Simulation summary

1. Mg$_5$In$_2$Ga intermetallic in I4/mmm, tetragonal: PBEsol volume 21.3 Å³/atom
2. aureolin (CoK$_3$N$_6$O$_{12}$), neutral point defect V$_\text{K}$ (site 1 of 2), 44-atom host supercell: BEEF-vdW net spin moment of the cell 1.001 μB, largest spin moment on one atom 0.057 μB
3. Cd4S3Te in Pm, Tl substituting for Cd (site 2 of 4), 1 in 16: PBEsol substitution energy 1.24 eV
4. gold indium silicide (Au$_4$InSi) in P$\bar{1}$, triclinic, (100) surface plane, film thickness 4.5 Å: r2SCAN work function 4.60 eV
5. zirconium titanium vanadium nitride (Zr$_2$Ti$_2$VN$_5$) in I4mm, tetragonal: SG4 density of states within about 0.4 eV of the Fermi level 0.526 states/eV per atom
6. RhAg$_8$ intermetallic in I4/mmm, tetragonal, (110) surface plane, film thickness 12.0 Å: HSE06 density of states within about 0.2 eV of the Fermi level 0.296 states/eV per atom
7. Y$_8$FeGa$_2$ intermetallic in C2/m, monoclinic: LDA (remark: doubtful: it includes the strain energy of another functional's geometry) energy of formation -0.19 eV/atom
8. indium aluminum phosphide (In$_3$Al$_2$P$_5$) in Cm, monoclinic: r2SCAN hole mass (harmonic mean over directions) 0.287 m_e
9. tin(II) oxalate in C2/c, monoclinic, point defect Ge$_\text{Sn}$, 1 of 6 replaced: r2SCAN+rVV10 lattice constant a 10.26 Å, lattice constant b 5.400 Å, lattice constant c 8.186 Å, mean distance from the doped site to its 4 nearest neighbours 2.125 Å, change in volume per atom -0.424 %
10. calcium palladium germanide (CaPd$_4$Ge$_2$) in P4$_2$/mnm, tetragonal, point defect Ag$_\text{Pd}$, 1 of 16 replaced: PET-OMat-S (machine-learned potential) substitution energy 0.87 eV
11. potassium copper zirconium selenide (KCuZrSe$_3$) in Cmcm, orthorhombic, point defect Bi$_\text{Se}$ (3-fold site), 1 of 18 replaced: SOGGA (remark: doubtful: it includes the strain energy of another functional's geometry) substitution energy 2.64 eV
12. tetragonal potassium borohydride: MS2 calculated band gap 6.71 eV
13. calcium platinum bismuth phosphide (CaPt$_7$Bi$_2$P$_2$) in I4/mmm, tetragonal, neutral point defect Ca$_\text{Bi}$, 24-atom host supercell: PBEsol density of states within about 0.4 eV of the Fermi level 0.355 states/eV per atom
14. Co$_2$Ni intermetallic in I4$_1$/amd, tetragonal, (001) surface plane, film thickness 5.2 Å: BEEF-vdW density of states within about 0.2 eV of the Fermi level 1.390 states/eV per atom, spin polarisation near the Fermi level -76.65 %, largest spin moment on one atom 1.905 μB
15. Hf2TaRu in P4/mmm: PBEsol (remark: without LO-TO splitting) top optical phonon 179 cm-1
16. Rh$_3$Pt intermetallic in I4/mmm, tetragonal, (100) surface plane, film thickness 7.6 Å: HSE06 work function 5.42 eV